[GGA-PBEsol] TaN in P63/mmc, (10-10) surface, 7.5 Å film: surface formation energy = 2.5 J m⁻²
[PET-OMat-S (machine-learned potential)] tetragonal B₂La₃N₃Ni₂ (100) in I4/mmm, 5.6 Å thick: surface formation energy = 1.4 J m⁻²
[vdW-DF-C09] monoclinic FeS₄Ti₂ (001) in C2/m, 5.1 Å thick (remark: doubtful: it includes the strain energy of another functional's geometry): surface formation energy = 1.9 J m⁻²
[GGA-PBEsol] Cu (001), 3.6 Å thick (remark: doubtful: it includes the strain energy of another functional's geometry): surface formation energy = 1.8 J m⁻²; vs measured: Cu (Fm-3m): mean surface energy = 1.67 J/m²
[EAM (force field)] hcp Ni (101̄0), 12.9 Å thick: surface formation energy = 1.9 J m⁻²; vs measured: Ni (Fm-3m): mean surface energy = 2.28 J/m²
[rigid-ion Morse (force field)] Ruddlesden-Popper Ba2SnO4 in I4/mmm, (001) surface, 19.8 Å film: surface formation energy = 0.6 J m⁻²
[PET-OMat-S (machine-learned potential)] monoclinic InN₃Sc₂ (100) in C2/m, 14.2 Å thick: surface formation energy = 2.0 J m⁻²
[PET-OMat-S (machine-learned potential)] orthorhombic Al₃CoNi₂ (100) in Cmmm, 6.1 Å thick: surface formation energy = 1.6 J m⁻²
[PET-MAD-S 1.6 (machine-learned potential)] hcp Cd in P63/mmc, (0001) surface, 7.9 Å film: surface formation energy = 0.3 J m⁻²; vs measured: Cd (phase not stated): mean surface energy = 0.67 J/m² (573 K)
[rev-vdW-DF2] orthorhombic NbTi (100) in Cmmm, 8.1 Å thick (remark: doubtful: it includes the strain energy of another functional's geometry): surface formation energy = 2.2 J m⁻²
[GGA-PBEsol] monoclinic NaO₂Sb (001) in C2/c, 4.4 Å thick: surface formation energy = 0.4 J m⁻²
[r2SCAN meta-GGA] karrooite (MgTi2O5) in Cmcm, (001) surface, 5.0 Å film: surface formation energy = 1.5 J m⁻²